Computed values

1. reaction Al(acac)I2* → Al(acac)I* + I* on Al-terminated θ-CuAl2(001), acac: acetylacetonate: rev-vdW-DF2 (remark: this method missed its lab check) energy of the activated complex relative to the reactant in the gas phase -2.20 eV
2. reaction Ru(CH2CHCH2)2(cod)* → Ru(cyclo[CCH2CH2CHCHCH2CH2CH])(CH2CHCH2)2* + H* on Ru(0001), cod: 1,5-cyclooctadiene: RPBE//rev-vdW-DF2 (remark: it probably has a faster way to split) energy of the activated complex relative to the reactant in the gas phase 1.68 eV
3. MoCl5(a) → MoCl4(a) + Cl(a) on the Mo(110) surface with a preadsorbed oxygen density of 10.7 atoms/nm², slab area 1.12 × 10⁻¹⁴ cm² per cell: r²SCAN+rVV10//rev-vdW-DF2 (remark: the same calculation in rev-vdW-DF2 missed its lab check on clean surfaces' barriers; the layer has a lower arrangement that the search missed; the layer rearranges into a higher form than its reference, and a lower one may exist; further bonds break past the saddle) energy of the activated complex relative to the reactant in the gas phase -2.53 eV
4. SiHI3(a) → SiHI2(a) + I(a) on the Cu(111) facet: RPBE//rev-vdW-DF2 (remark: it probably has a faster way to split; a reactant or product has no intact minimum) energy of the activated complex relative to the reactant in the gas phase 0.76 eV